First-principles data

Crystal; Space group; Functional; Result; expt.
calcite-type FeBO₃; R3̄c, #167; r²SCAN+U; "mass per unit volume 4.23 g/cc; energy relative to the most stable decomposition products -20 meV atom⁻¹"; density = 4.28 g/cm³ (trigonal, 298 K, X-ray density)
orthorhombic PdK₂Te₂; Immm, #71; r²SCAN+rVV10; "mass per unit volume 4.57 g/cc; energy relative to the most stable decomposition products -33 meV atom⁻¹; cohesion energy 3.18 eV atom⁻¹"; -
hexagonal NbBe₄NaO₇; P6₃mc, #186; r2SCAN meta-GGA; "mass per unit volume 3.83 g/cc; energy relative to the most stable decomposition products 22 meV atom⁻¹; cohesion energy 6.12 eV atom⁻¹"; -
tetragonal Ga₂Pd₂Ca; I4/mmm, #139; r2SCAN meta-GGA; "mass per unit volume 6.98 g/cc; energy relative to the most stable decomposition products 19 meV atom⁻¹; cohesion energy 3.95 eV atom⁻¹; D(E_F) 0.44 per eV per atom"; -
triclinic BeLa₇Ca₁₆Sb₈O₄₈; P1, #1; r2SCAN meta-GGA; "mass per unit volume 5.05 g/cc; energy relative to the most stable decomposition products 85 meV atom⁻¹; cohesion energy 5.55 eV atom⁻¹; D(E_F) 0.17 per eV per atom"; -
hexagonal Zn₂MgO₃; P6₁, #169; r2SCAN meta-GGA; "mass per unit volume 4.75 g/cc; energy relative to the most stable decomposition products 34 meV atom⁻¹; cohesion energy 4.23 eV atom⁻¹"; -
monoclinic ZnCr₂Ti₂Si₇; C2/c, #15; r2SCAN meta-GGA; "mass per unit volume 4.86 g/cc; energy relative to the most stable decomposition products 157 meV atom⁻¹; cohesion energy 4.45 eV atom⁻¹; D(E_F) 0.42 per eV per atom"; -
orthorhombic Sn₂Ti; Fddd, #70; r²SCAN+rVV10; "mass per unit volume 7.65 g/cc; cohesion energy 4.19 eV atom⁻¹; D(E_F) 0.394 per eV per atom"; -
Y7As3Se6; C2/m; r2SCAN meta-GGA; "mass per unit volume 5.24 g/cc; energy relative to the most stable decomposition products 64 meV atom⁻¹; cohesion energy 5.28 eV atom⁻¹"; -
monoclinic AlMg₂BaSb₃; C2/m, #12; r²SCAN+rVV10; "mass per unit volume 4.22 g/cc; energy relative to the most stable decomposition products 75 meV atom⁻¹; cohesion energy 3.25 eV atom⁻¹"; -
trigonal Ga₄InN₅; P3m1, #156; r2SCAN meta-GGA; "mass per unit volume 6.33 g/cc; energy relative to the most stable decomposition products 55 meV atom⁻¹; cohesion energy 4.26 eV atom⁻¹"; -
monoclinic CuLiO₂; C2/m, #12; r²SCAN+U+rVV10; "mass per unit volume 4.68 g/cc; energy relative to the most stable decomposition products 21 meV atom⁻¹"; -
tetragonal Ni₃Fe; I4/mmm, #139; r2SCAN meta-GGA; "mass per unit volume 8.88 g/cc; energy relative to the most stable decomposition products 33 meV atom⁻¹; cohesion energy 4.75 eV atom⁻¹; D(E_F) 0.98 per eV per atom"; -
tetragonal Y₅SiSe₄; I4/m, #87; r2SCAN meta-GGA; "mass per unit volume 5.40 g/cc; energy relative to the most stable decomposition products 0 meV atom⁻¹; cohesion energy 5.42 eV atom⁻¹; D(E_F) 0.39 per eV per atom"; -
orthorhombic TiPbO₄; Cmmm, #65; r²SCAN+rVV10; "mass per unit volume 7.32 g/cc; energy relative to the most stable decomposition products 52 meV atom⁻¹; cohesion energy 5.39 eV atom⁻¹"; -
2H-AlCuO₂; P6₃/mmc, #194; r²SCAN+U; "mass per unit volume 5.12 g/cc; energy relative to the most stable decomposition products -43 meV atom⁻¹"; AlCuO2 (delafossite, R-3m): density = 5.06 g/cm³
tetragonal SnCd₂SiAs₄; I4̄, #82; r²SCAN+rVV10; "mass per unit volume 5.41 g/cc; energy relative to the most stable decomposition products 2 meV atom⁻¹; cohesion energy 3.08 eV atom⁻¹"; -
rhombohedral SnCdTe₂; R3̄m, #166; r2SCAN meta-GGA; "mass per unit volume 6.69 g/cc; energy relative to the most stable decomposition products 87 meV atom⁻¹; cohesion energy 2.55 eV atom⁻¹; D(E_F) 0.19 per eV per atom"; -
Au2InAlS4; I-42m; r²SCAN+rVV10; "mass per unit volume 6.23 g/cc; cohesion energy 3.80 eV atom⁻¹"; -
orthorhombic Mg₄K₃CsF₁₂; Cmcm, #63; r²SCAN+rVV10; "mass per unit volume 3.60 g/cc; energy relative to the most stable decomposition products 17 meV atom⁻¹; cohesion energy 4.66 eV atom⁻¹"; -
monoclinic Sn₉Sb₆OSe₂; Cm, #8; r2SCAN meta-GGA; "mass per unit volume 6.25 g/cc; energy relative to the most stable decomposition products 113 meV atom⁻¹; cohesion energy 3.07 eV atom⁻¹; D(E_F) 0.10 per eV per atom"; -
Y5Rh2Te2; Cmce; r²SCAN+rVV10; "mass per unit volume 6.48 g/cc; energy relative to the most stable decomposition products 16 meV atom⁻¹; cohesion energy 5.38 eV atom⁻¹; D(E_F) 0.47 per eV per atom"; -
orthorhombic SnCuCsO₃; Cmcm, #63; r²SCAN+rVV10; "mass per unit volume 4.97 g/cc; energy relative to the most stable decomposition products 130 meV atom⁻¹; cohesion energy 4.23 eV atom⁻¹"; -
(H3O)2(NO2)(NO3)3; P21; r²SCAN+rVV10; "mass per unit volume 1.93 g/cc; energy relative to the most stable decomposition products 18 meV atom⁻¹; cohesion energy 3.62 eV atom⁻¹"; -